{"formula": "Heusler Ni2TiGa", "case": "(331) slab, ISPIN = 1", "xc": "DFT-PBEsol", "workfunction [eV]": 4.01}
{"formula": "Ca5Al2Sb6", "sg": "Pbam", "case": "(041) surface", "xc": "DFT (r2SCAN)", "workfunction [eV]": 4.22}
{"formula": "In1 Rh1 Sc2", "sg": "P4/mmm, No. 123", "case": "(103) slab", "xc": "DFT (r2SCAN)", "workfunction [eV]": 3.67}
{"formula": "Ge2 Sc1", "sg": "Cmcm, No. 63", "case": "(111) slab", "xc": "r2SCAN+rVV10", "workfunction [eV]": 4.20}
{"formula": "Ti1 W3", "sg": "Fm-3m, No. 225", "case": "(110) slab", "xc": "DFT (r2SCAN)", "workfunction [eV]": 4.79}
{"formula": "Ga1 Ti2 W1", "sg": "Fm-3m, No. 225", "case": "(111) slab", "xc": "DFT (r2SCAN)", "workfunction [eV]": 3.98}
{"formula": "C3 Hf5 Sn2", "sg": "R-3m, No. 166", "case": "(01-18) slab", "xc": "DFT (r2SCAN)", "workfunction [eV]": 3.64}
{"formula": "Mg1 Ru2 Sb1", "sg": "Fm-3m, No. 225", "case": "(331) slab", "xc": "r2SCAN+rVV10", "workfunction [eV]": 4.25}
{"formula": "Eu4 In2 N1", "sg": "I41/amd, No. 141", "case": "(100) slab", "xc": "DFT (r2SCAN)", "workfunction [eV]": 2.90}
{"formula": "Hf5 O2", "sg": "C2/c, No. 15", "case": "(22-1) slab", "xc": "r2SCAN+rVV10", "workfunction [eV]": 3.91}
{"formula": "C1 Hf1 Ti2", "sg": "Cmmm, No. 65", "case": "(100) slab", "xc": "DFT (r2SCAN)", "workfunction [eV]": 4.06}
{"formula": "Hf6 N1 Zr3", "sg": "Cmc21, No. 36", "case": "(310) slab", "xc": "DFT (r2SCAN)", "workfunction [eV]": 3.28}
{"formula": "CoTh3Te2", "sg": "Cmcm", "case": "(101) surface", "xc": "DFT (r2SCAN)", "workfunction [eV]": 3.03}
{"formula": "BaPt2SnSb", "sg": "P21/m", "case": "(103) surface", "xc": "DFT (r2SCAN)", "workfunction [eV]": 3.59}
{"formula": "N2 O1 Zr6", "sg": "Pnnm, No. 58", "case": "(103) slab", "xc": "DFT (r2SCAN)", "workfunction [eV]": 3.16}
{"formula": "As3 Sc4 Te1", "sg": "Cmmm, No. 65", "case": "(201) slab", "xc": "DFT (r2SCAN)", "workfunction [eV]": 3.72}